First-principles data

Within r²SCAN+rVV10, a C atom (bonded to H and 2 C, and to O of the surface) of intact adsorbed benzaldehyde on Ru(0001), with a quarter layer of O in hcp hollows (2×2) (coverage 0.99 per nm²) (remark: a bond of the surface opens) is found to have a bond distance R(C–H) of 1.10 angstrom, a smallest bond length d(C–C) of 1.51 angstrom, an upper end of the C–C bond-length range of 1.52 angstrom, a C–O(surf) bond length of 1.45 angstrom and a Δz above the uppermost heavy atom of the adsorbate-free surface of 1.3 angstrom. adsorbed AlHI2 on Al/Rh-terminated RhAl(110) was studied in RPBE//rev-vdW-DF2 (remark: the same calculation in rev-vdW-DF2 missed its lab check on binding energies; a bond is so stretched that an adsorbate may be little more than its pieces; some starts fell apart, so it may be short-lived), where its harmonic Gibbs free energy of adsorption at 10 Pa and 200 °C equals -0.51 eV, its harmonic Gibbs free energy of adsorption at 10 Pa and 300 °C equals -0.25 eV and its harmonic Gibbs free energy of adsorption at 10 Pa and 400 °C equals 0.01 eV.